Q: What does r²SCAN give for Cr interstitial migration in 3C-SiC (path: the lowest for long-range travel, charge +1) (remark: not checked against measurements)?
A: The migration barrier at a hydrostatic volume change of -1.5% is 3.086 eV, the migration barrier at a hydrostatic volume change of +1.5% is 2.918 eV, the migration barrier at -2% biaxial strain in the (001) plane in the most favourable orientation is 3.139 eV, the migration barrier at +2% biaxial strain in the (001) plane in the most favourable orientation is 2.836 eV, the migration barrier at -1% strain under uniaxial stress along [110] in the most favourable orientation is 2.979 eV and the migration barrier at +1% strain under uniaxial stress along [110] in the most favourable orientation is 2.907 eV.